First-principles data

crystal	symmetry	theory	remark	formation enthalpy [eV/atom]	experiment
monoclinic AlGa3P2Sb2	Cm, no. 8	r2SCAN+rVV10	doubtful: it includes the strain energy of another functional's geometry	-0.03	-
orthorhombic ordered Sn0.25Si0.75	Fmm2, no. 42	optB88-vdW	-	0.21	-
rhombohedral Si2CGe	R3m, no. 160	optB86b-vdW	-	0.36	-
tetragonal In2GaAs3	I-4m2, no. 119	DFT (LDA)	doubtful: it includes the strain energy of another functional's geometry	-0.22	-
monoclinic Na2BaMn6O14	C2, no. 5	PBE+U	-	-1.90	-
orthorhombic KLiTa2O6	Cmmm, no. 65	DFT-PBEsol	-	-2.70	-
YScO3	R-3c	DFT-PBEsol	-	-3.57	-
rhombohedral InGaO3	R3c, no. 161	DFT-PBE	-	-1.64	-
MgCdZn2O4	Pm	DFT-PBEsol	-	-1.66	-
ZnSiO3	C2/m	DFT (LDA)	doubtful: it includes the strain energy of another functional's geometry	-2.40	ZnSiO3 (phase not stated): formation enthalpy = -1232 kJ/mol (298 K)
monoclinic aluminium niobate	P2_1/c, no. 14	WC	doubtful: it includes the strain energy of another functional's geometry	-2.67	-
rhombohedral Y2InGaO6	R3, no. 146	DFT-PBE	doubtful: it includes the strain energy of another functional's geometry	-2.58	-
trigonal ordered GeS1.75Se0.25	P3m1, no. 156	PBE+D3(BJ)	-	-0.31	-
GaB3SbAs3	Ima2	MACE-MPA-0 (machine-learned potential)	-	0.20	-
trigonal Au4AgPdSn6	P3m1, no. 156	DFT-PBE	doubtful: it includes the strain energy of another functional's geometry	-0.14	-
orthorhombic YV8Fe4	Fmmm, no. 69	DFT-PBE	-	-0.06	-
trigonal MgZn2S2Se	P3m1, no. 156	DFT-PBE	-	-0.97	-
cubic PtTaRu2	Fm-3m, no. 225	SCAN	-	-0.12	-
rhombohedral CrWN2	R-3m, no. 166	DFT-PBEsol	not the ground state	-0.28	-
orthorhombic SnPbSeTe	Pmm2, no. 25	DFT-PBEsol	-	-0.37	-
tetragonal HgZnSiTe4	I-4, no. 82	PW91	-	-0.20	-
rhombohedral MgScGaO4	R3m, no. 160	SevenNet-l3i5 (machine-learned potential)	-	-2.68	-
rhombohedral ZnMnSeTe	R-3m, no. 166	DFT-PBE	doubtful	-0.37	-
Mg4GeSiO8	P3m1	DFT-PBEsol	-	-2.63	-